When the band of the skeletal bend at N bonded to two C and two Ir (mixed with the skeletal bend at Ir bonded to 9 Ir and N; the 3rd highest in wavenumber of 3 such; one mode per cell) at the reacting site before the step NMe2* + H* → HNMe2 (earlier: HNMe2 dissociates at a bond to H) on bare Ir(111) surface (1.0 nm² cell) is calculated with r²SCAN+rVV10, the assigned motion's contribution to the vibrational band is 50 %. When the band of the bend of OH bonded to Hf and Si (one mode per cell) at the reacting site after the step Hf-O-H* + SiCl4 → Hf-O-SiCl3* + HCl (earlier: HfCl4 binds at O-H and loses Cl as HCl, then H2O replaces the grafted group's Cl with OH, releasing HCl (three times)) on α-cristobalite SiO2(101) with a single-silanol density of 4.9 nm⁻² (1.6 nm² cell) is calculated with r²SCAN+rVV10 (remark: the product may have lower forms), the assigned motion's contribution to the vibrational band is 78 %. When the band of the antisymmetric Hf-N stretch of NH2 bonded to Hf (2 modes per cell) at the reacting site before the step N-H* + N-Hf(NH2)3* → (N)2Hf(NH2)2* + NH3 (earlier: HfCl4 binds at N-H and loses Cl as HCl, then NH3 replaces the grafted group's Cl with NH2, releasing HCl (three times)) on saturated AlN(10-10) with one Al–NH2 bond per topmost Al and one N–H bond per topmost N (0.9 nm² cell) is calculated with r²SCAN+rVV10 (remark: less sure, as it couples to atoms that were held), the assigned motion's contribution to the vibrational band is 41 %. We ran r²SCAN+rVV10 on the band of the antisymmetric Hf-O stretch of OH bonded to two Hf (4 modes per cell) on aminated monoclinic HfO2(001) with 3.8 bridging NH2 and 3.8 bridging OH per square nanometre (1.1 nm² cell) (remark: less sure, as it couples to atoms that were held) and found that its assigned motion's contribution to the vibrational band is 79 %. When the band of the skeletal bend at Ge bonded to three Ge and N (mixed with the motion of the slab's own bonds; torsion of CH3 bonded to N; one mode per cell) at the reacting site after the step SiMe3(NMe2) → SiMe3* + NMe2* on bare Ge(100), with buckled dimers (p(2×2)) (1.3 nm² cell) is calculated with r²SCAN+rVV10 (remark: the product may have lower forms), the assigned motion's contribution to the vibrational band is 29 %. We ran r²SCAN+rVV10 on the band of the skeletal bend at N bonded to two Ag and two C (mixed with the rock of CH3 bonded to N; one mode per cell) at the reacting site after the step SiMe3(NMe2) → SiMe3* + NMe2* on bare Ag(111) surface (1.2 nm² cell) (remark: the product may have lower forms) and found that its assigned motion's contribution to the vibrational band is 57 %. We ran r²SCAN+rVV10 on the band of the bend of NH bonded to two Si (mixed with the antisymmetric Si-N stretch of NH bonded to two Si; the 2nd highest in wavenumber of 3 such; one mode per cell) at the reacting site after the step N-H* + B2H6 → N-B2H5* + H2 on β-Si3N4(0001) with 6.0 NH2 and 6.0 NH per nm² (1.5 nm² cell) (remark: the product may have lower forms) and found that its assigned motion's contribution to the vibrational band is 75 %. We ran r²SCAN+rVV10 on the band of the wag of NH2 bonded to Ga (mixed with the Ga-N stretch of NH2 bonded to Ga; the lower in wavenumber of 2 such; one mode per cell) at the reacting site after the step N-H* + HfCl4 → N-HfCl3* + HCl on GaN(10-10), with one NH2 on each top Ga and one H on each top N (1.0 nm² cell) (remark: the product may have lower forms; less sure, as it couples to atoms that were held) and found that its assigned motion's contribution to the vibrational band is 56 %.